Calculated properties

| Crystal | Symmetry | Case | Theory | Remark | Surface energy [J/m2] |
|---|---|---|---|---|---|
| Sc₂Pd₃Al | P3̄m1 | (101̄0) surface plane, 11.7 Å film | r2SCAN-L | doubtful: it includes the strain energy of another functional's geometry | 1.42 |
| L10 CoNi | - | (110) surface plane, 10.3 Å film | TM | doubtful: it includes the strain energy of another functional's geometry | 3.04 |
| BaCuAs | I4₁md | (100) surface plane, 4.4 Å film | r2SCAN+D3(BJ)+SOC | doubtful: it includes the strain energy of another functional's geometry | 0.86 |
| ScW | P4/nmm | (100) surface plane, 11.2 Å film | MACE-MPA-0 (machine-learned potential) | - | 1.91 |